First-principles data

Task: estimate the PBEsol at r2SCAN's lattice result for B_Ga-F_N in wurtzite GaN (charge +2, Cs symmetry, local vibrational mode: the highest of 9).
Answer: harmonic wavenumber 940 cm-1

Task: estimate the r2SCAN+rVV10 result for the band of the umbrella of CH3 bonded to O (mixed with the C-C stretch of CH bonded to two C; one mode per cell) at the reacting site after the step O-H* + Hf(MeCp)2Me(OMe) → O-Hf(MeCp)2(OMe)* + CH4 on (0001)-oriented α-Al2O3 with a hydroxylated surface (15.3 bridging OH sites/nm²) (1.4 nm² cell) (remark: such values missed their lab check in r2SCAN+rVV10; the product may have lower forms).
Answer: harmonic wavenumber 1460 cm-1